r2SCAN+U predicts that ScAlCrTiO6 in No. 1 has a density of 4.37 g/cm³. DFT (r2SCAN) predicts that Ho3TaN4 (holmium tantalum nitride) in No. 221 has a density of 11.62 g/cm³ and a states at Fermi level of 0.192 per eV per atom. r2SCAN+rVV10 predicts that Mn2O3F in No. 63 has a density of 5.03 g/cm³, an energy above competing phases of 36 meV/atom and a cohesive energy of 4.97 eV/atom. DFT (r2SCAN) predicts that CsSn intermetallic in No. 15 has a density of 4.23 g/cm³, an energy above competing phases of 7 meV/atom and a cohesive energy of 2.38 eV/atom. DFT-PBE gives Rb3AgSn4 intermetallic in No. 59 a density of 4.21 g/cm³, an energy above competing phases of -55 meV/atom and a cohesive energy of 2.47 eV/atom. DFT (r2SCAN) gives LaOsC2 (lanthanum osmium carbide) in No. 38 a density of 9.50 g/cm³, an energy above competing phases of 127 meV/atom, a cohesive energy of 6.98 eV/atom and a states at Fermi level of 0.35 per eV per atom. DFT (r2SCAN) gives LiPaO3 in Pnma a density of 8.68 g/cm³ and a cohesive energy of 6.65 eV/atom. DFT (r2SCAN) gives KNaTiF6 (potassium sodium titanium fluoride) in No. 129 a density of 2.62 g/cm³, an energy above competing phases of 0 meV/atom and a cohesive energy of 4.82 eV/atom. DFT (r2SCAN) predicts that Zr5ZnGa2 in I4/mcm has a density of 6.87 g/cm³, an energy above competing phases of 12 meV/atom, a cohesive energy of 4.92 eV/atom and a states at Fermi level of 0.51 per eV per atom. DFT-PBE predicts that LaHfNbO6 (lanthanum hafnium niobium oxide) in No. 149 has a density of 6.41 g/cm³, an energy above competing phases of 53 meV/atom and a cohesive energy of 7.25 eV/atom. DFT-PBE gives LuIrIn5 intermetallic in No. 123 a density of 9.63 g/cm³, an energy above competing phases of -1 meV/atom, a cohesive energy of 3.58 eV/atom and a states at Fermi level of 0.37 per eV per atom. r2SCAN+U gives Mg6CdV2O12 (magnesium cadmium vanadium oxide) in No. 141 a density of 3.96 g/cm³ and an energy above competing phases of 79 meV/atom. DFT-PBEsol predicts that Li5Sn intermetallic in No. 71 has a density of 2.47 g/cm³ and a states at Fermi level of 0.36 per eV per atom. DFT (r2SCAN) predicts that YNi7Al4 intermetallic in No. 123 has a density of 6.68 g/cm³, an energy above competing phases of 73 meV/atom, a cohesive energy of 4.77 eV/atom and a states at Fermi level of 0.55 per eV per atom. In the lab, Cu2GeS3 (low-temperature) shows a density of 4.46 g/cm³. DFT (r2SCAN) predicts that copper germanium sulfide in No. 144 has a density of 4.48 g/cm³, an energy above competing phases of 12 meV/atom and a cohesive energy of 3.83 eV/atom. r2SCAN+rVV10 gives Ca3YSb3 (calcium yttrium antimonide) in No. 9 a density of 4.64 g/cm³ and a cohesive energy of 4.06 eV/atom.